Cu (111), bare, reaction Hf(NMe2)4 → Hf(NMe2)3* + NMe2* (Hf(NMe2)4 = tetrakis(dimethylamido)hafnium) at a full inhibitor layer of isopropanol (bound by iPrOH → C3H7O* + ½ H2; 3.4 per nm²), 1.48 nm² supercell
functional: r²SCAN+rVV10
remark: not checked against measurements; from a constrained structure, not a true saddle; the inhibitors move aside, over an unknown barrier
ETS − E(separated reactants): 1.53 eV
transition-state energy relative to the adsorbed state: 2.17 eV

Ru (0001), bare, reaction Ru(tmm)(CO)3 → Ru(tmm)(CO)2* + CO* (Ru(tmm)(CO)3 = tricarbonyl(trimethylenemethane)ruthenium) at a full inhibitor layer of 1,3-diisopropylimidazol-2-ylidene (bound by IiPr → C9H15N2* + ½ H2; 1.9 per nm²), less one molecule per cell,, 1.57 nm² supercell
functional: optB88-vdW//r²SCAN+rVV10
remark: not checked against measurements; a higher saddle may lie on the way
ETS − E(separated reactants): -3.14 eV
transition-state energy relative to the adsorbed state: 0.02 eV
ETS(inhibited) − ETS(uninhibited), each at its best site: 0.01 eV

TiN(100) (clean surface), reaction [C4H10N]* + Mo(CO)6 → [C4H10N]Mo(CO)5* + CO at a full inhibitor layer of butylamine (bound by BuNH2 → C4H10N* + ½ H2; 5.6 per nm²), 1.78 nm² supercell
functional: r²SCAN+rVV10
remark: not checked against measurements; from a constrained structure, not a true saddle
ETS − E(separated reactants): 3.33 eV

amorphous SiO2 with 4.1 OH per nm², reaction O-[C3H9Si]* + Cu(dmap)2 → O-Cu(dmap)* + [C3H9Si]dmap (Cu(dmap)2 = bis(1-dimethylamino-2-propoxo)copper) at a full inhibitor layer of (dimethylamino)trimethylsilane (bound by SiMe3(NMe2) + H* → SiC3H9* + C2H7N; 2.8 per nm²), 1.45 nm² cell
functional: optB88-vdW//r²SCAN+rVV10
remark: not checked against measurements; an unconfirmed saddle; one patch of a glass that a learned potential made; the slab has a lower form
ETS − E(separated reactants): 1.42 eV

amorphous HfO₂ with 6.7×10¹⁴ OH/cm², reaction [C7H5O2]* + HfCl4 → Cl* + [C7H5O2]HfCl3* at a full inhibitor layer of benzoic acid (bound by PhCOOH + OH* → C7H5O2* + H2O; 5.0 per nm²), less one molecule per cell,, 1.19 nm² supercell
functional: ωB97M-V//r²SCAN+rVV10
remark: not checked against measurements; an unconfirmed saddle; one patch of a glass that a learned potential made
ETS − E(separated reactants): -0.33 eV
transition-state energy relative to the adsorbed state: 0.32 eV

bare W(110), reaction [C3H2N2]H* + Hf(NMe2)4 → [C3H2N2]Hf(NMe2)3* + HNMe2 (Hf(NMe2)4 = tetrakis(dimethylamido)hafnium) at a full inhibitor layer of imidazole (bound by imidazole → C3H3N2* + ½ H2; 6.1 per nm²), less one molecule per cell,, 1.48 nm² cell
functional: r²SCAN+rVV10
remark: not checked against measurements
ETS − E(separated reactants): 0.10 eV
transition-state energy relative to the adsorbed state: 1.30 eV
energy change of reaction from isolated reactants to adsorbed products: -0.33 eV
reaction energy between isolated reactants and isolated products: -0.43 eV

Pt (111), bare, reaction HfCl4 → HfCl3* + Cl* at a full inhibitor layer of butylphosphonic acid (bound by BuPO3H2 → PC4H10O3* + ½ H2; 4.8 per nm²), less one molecule per cell,, 1.67 nm² supercell
functional: rev-vdW-DF2//r²SCAN+rVV10
remark: not checked against measurements; an unconfirmed saddle; the reference layer relaxed to a lower form
ETS − E(separated reactants): -1.06 eV
transition-state energy relative to the adsorbed state: 0.94 eV
ETS(inhibited) − ETS(uninhibited), each at its best site: 0.14 eV